Compound & Symmetry & System & Method & Conduction-band effective mass [m0] \\
\hline
CaAt2 & P-3m1 & +2% biaxial strain in the (0001) plane & DFT-PBEsol & 0.21 \\